Crystal & Case & Functional & Remark & Result \\
\hline
amorphous WO3 with 4.1 OH per nm² (a model of tungsten's native oxide), carrying the product of Mo(PhEt)2 → Mo(PhEt)* + PhEt & reaction Mo(PhEt)* + H2 → MoH(PhEt)* + H* (with that H on an atom that held the fragment), 1.46 nm² periodic slab model & r²SCAN+rVV10 & not checked against measurements; a higher saddle may lie on the way; a lower path may exist; a spin crossing wasn't calculated; one patch of a glass that a learned potential made; the precursor's own reaction is doubtful & transition-state energy relative to the adsorbed state 1.10 eV; ΔE‡ relative to the separated reactants 0.98 eV \\
O-precovered Ru(0001) (θ = 0.25 ML, hcp hollows, 2×2 structure) & reaction MoCl5 → MoCl4* + Cl* at a full inhibitor layer of aniline (bound by aniline → C6H6N* + ½ H2; 4.0 per nm²), 1.76 nm² periodic slab model & optB88-vdW//r²SCAN+rVV10 & not checked against measurements & ΔE, separated reactants → adsorbed products -0.99 eV \\
methylated a-SiO$_{2}$ slab modeling SiOCH, bearing 2.8 Si-CH$_{3}$ groups and 1.4 OH groups per nm² & reaction O-H* + Cu(dmap)2 → O-Cu(dmap)* + Hdmap (Cu(dmap)2 = bis(1-dimethylamino-2-propoxo)copper), supercell area 1.45 nm², p$_{gas}$ = 10 Pa & transition-state theory on r²SCAN+rVV10 & not checked against measurements; one patch of a glass that a learned potential made; the slab may have a lower form & Arrhenius activation energy for desorption of the gaseous product at 250 °C 1.05 eV; log10 A (s⁻¹) for desorption of the gaseous product at 250 °C 19.3; log10 of the rate coefficient for desorption of the gaseous product in s⁻¹ at 250 °C 9.2 \\
bare noncrystalline HfO$_{2}$ & reaction [C2H6N]* + Ru(EtCp)2 → EtCp* + [C2H6N]Ru(EtCp) (Ru(EtCp)2 = bis(ethylcyclopentadienyl)ruthenium) at a full inhibitor layer of (dimethylamino)trimethylsilane (bound by SiMe3(NMe2) → SiC3H9* + C2H6N*; 0.8 per nm²), 1.19 nm² periodic slab model & rev-vdW-DF2//r²SCAN+rVV10 & not checked against measurements; an unconfirmed saddle; one patch of a glass that a learned potential made & ΔE‡ relative to the separated reactants 2.73 eV; transition-state energy relative to the adsorbed state 3.66 eV \\
TiN(100) (clean surface) & reaction RuCpEt(CO)2 → Ru(C5H5)(CO)2* + Et* (RuCpEt(CO)2 = dicarbonyl(cyclopentadienyl)(ethyl)ruthenium), supercell area 1.16 nm², p$_{gas}$ = 10 Pa & transition-state theory on r²SCAN+rVV10 & this method missed its lab check on sticking probabilities; a structure isn't fully relaxed & log₁₀ of the net reaction rate per surface site (s⁻¹) at 150 °C, side reactions ignored -1.7; log₁₀ of the net reaction rate per surface site (s⁻¹) at 250 °C, side reactions ignored 1.5; log₁₀ of the net reaction rate per surface site (s⁻¹) at 350 °C, side reactions ignored 2.3; log₁₀ of the net reaction rate per surface site (s⁻¹) at 450 °C, side reactions ignored 1.8 \\
bare (110) face of tungsten & reaction Hf(OtBu)4 → Hf(OtBu)3* + OtBu* (Hf(OtBu)4 = tetrakis(tert-butoxo)hafnium) at a full inhibitor layer of butanethiol (bound by BuSH → C4H9S* + ½ H2; 6.1 per nm²), less one molecule per cell,, 1.48 nm² periodic slab model & r²SCAN+rVV10 & not checked against measurements; a surface atom is drawn up, over an unknown barrier; from a constrained structure, not a true saddle; the reference layer relaxed to a lower form & ΔE‡ relative to the separated reactants 5.60 eV; transition-state energy relative to the adsorbed state 6.54 eV; E$_{TS}$(inhibited) − E$_{TS}$(uninhibited), each at its best site 8.51 eV \\
OH-terminated amorphous Al$_{2}$O$_{3}$ (7.2 OH nm⁻²) & MoO2Cl2 adsorbed on a full inhibitor layer of butylsilane (bound by SiH3(nBu) + H* → SiC4H11* + H2; 2.7 per nm²), less one molecule per cell,, supercell area 1.11 nm², p$_{gas}$ = 10 Pa & transition-state theory on optB88-vdW//r²SCAN+rVV10 & not checked against measurements; one patch of a glass that a learned potential made; the slab has a lower form; with estimated vibrations & log₁₀ of the equilibrium fractional surface coverage of the undissociated molecule at 400 °C, reactions excluded -8.7 \\
bare Mo(110) & reaction Al(iBu)3 → Al(iBu)2* + iBu* (Al(iBu)3 = triisobutylaluminium) at a full inhibitor layer of butanethiol (bound by BuSH → C4H9S* + ½ H2; 5.9 per nm²), less one molecule per cell,, 1.54 nm² cell, gas at 10 Pa & transition-state theory on rev-vdW-DF2//r²SCAN+rVV10 & not checked against measurements; a surface atom is drawn up, over an unknown barrier; from a constrained structure, not a true saddle; the final products' energy is unknown; with estimated vibrations & log₁₀ of the net reaction rate per surface site (s⁻¹) at 150 °C, side reactions ignored -67.8; log₁₀ of the net reaction rate per surface site (s⁻¹) at 250 °C, side reactions ignored -55.5; log₁₀ of the net reaction rate per surface site (s⁻¹) at 350 °C, side reactions ignored -47.2 \\
amorphous Si3N4 with 4.3 NH2 and 4.3 NH per nm² & reaction N-H* + HfCl4 → N-HfCl3* + HCl at a full inhibitor layer of (3-aminopropyl)triethoxysilane (bound by APTES → SiC9H22NO3* + H*; 1.7 per nm²), 1.16 nm² cell & ωB97M-V//r²SCAN+rVV10 & not checked against measurements; its edge-sharing tetrahedra may be unusually reactive; one patch of a glass that a learned potential made; other bonds change too; the reference layer relaxed to a lower form; the slab has a lower form & ΔE, separated reactants → adsorbed products -0.96 eV; ΔE, separated reactants → separated products -0.21 eV \\
Si$_{0.5}$Ge$_{0.5}$(100)(2×1) at 1 ML H coverage (one H on each dimer atom) & reaction Si-H* + MoOCl4 → Si-Cl* + MoHOCl3, 1.22 nm² periodic slab model & rev-vdW-DF2//r²SCAN+rVV10 & r2SCAN+rVV10 missed its lab check on barriers; a higher saddle may lie on the way; a lower path may exist; an electron probably moves on adsorption; one random arrangement of the alloy & transition-state energy relative to the adsorbed state 0.87 eV \\
OH-covered wurtzite CoO(0001) (5.7 bridging OH/nm²) as a model for the native oxide on Co & reaction HfCp(NMe2)3 → Hf(C5H5)(NMe2)2* + NMe2* (HfCp(NMe2)3 = (cyclopentadienyl)tris(dimethylamido)hafnium), 1.40 nm² periodic slab model & r²SCAN+rVV10 & this method missed its lab check on barriers; a lower path may exist & ΔE‡ relative to the separated reactants -1.31 eV \\
Si(100)-(2×1), with one OH and one H on each dimer, and every OH on the same side of the row & reaction O-[C3H9Si]* + MoCl5 → O-MoCl4* + [C3H9Si]Cl at a full inhibitor layer of (dimethylamino)trimethylsilane (bound by SiMe3(NMe2) + H* → SiC3H9* + C2H7N; 3.4 per nm²), less one molecule per cell,, 1.18 nm² cell & HSE06-D3(BJ)//r²SCAN+rVV10 & not checked against measurements; an unconfirmed saddle; its electronic state is in doubt & ΔE‡ relative to the separated reactants 1.05 eV \\
bare (111) face of copper & reaction C3H7O* + H2O → iPrOH + OH* at a full inhibitor layer of isopropanol (bound by iPrOH → C3H7O* + ½ H2; 3.4 per nm²), 1.48 nm² periodic slab model & rev-vdW-DF2//r²SCAN+rVV10 & r2SCAN+rVV10 missed its lab check on layers' densities and losses & transition-state energy relative to the adsorbed state 0.08 eV; ΔE‡ relative to the separated reactants -0.20 eV; ΔE, separated reactants → adsorbed products -0.27 eV; ΔE, separated reactants → separated products 0.46 eV; product desorption energy 0.73 eV \\
clean c-TaN(100), distorted & tetrakis(dimethylamido)hafnium adsorbed on a full inhibitor layer of 3-hexyne (bound by hexyne → C6H9* + ½ H2; 3.2 per nm²), 1.54 nm² periodic slab model & optB88-vdW//r²SCAN+rVV10 & not checked against measurements; its electronic state is in doubt; the ideal slab's distortion is peculiar to this cell & molecular adsorption energy, E(surface + molecule) − E(surface) − E(molecule) -1.01 eV \\
a-MoO$_{3}$ surface (4.1 OH nm⁻²) representing the native oxide of molybdenum & reaction MoCl5 → MoCl4* + Cl* at a full inhibitor layer of acetic acid (bound by AcOH + OH* → C2H3O2* + H2O; 4.1 per nm²), supercell area 1.46 nm², p$_{gas}$ = 10 Pa & transition-state theory on optB88-vdW//r²SCAN+rVV10 & not checked against measurements; a structure isn't fully relaxed; from a constrained structure, not a true saddle; may be too low, as electrons probably enter the slab's coarsely sampled conduction band; one patch of a glass that a learned potential made; the reference layer relaxed to a lower form; the top may be a constrained point on the way into the layer; with estimated vibrations & Arrhenius activation energy for reaction from the adsorbed state (400 °C) 0.54 eV; log10 of the first-order rate constant for reaction of the adsorbed species, in s⁻¹, at 400 °C 9.2; log10 of the site-normalised forward rate (s⁻¹) at 400 °C, reverse step neglected 3.6 \\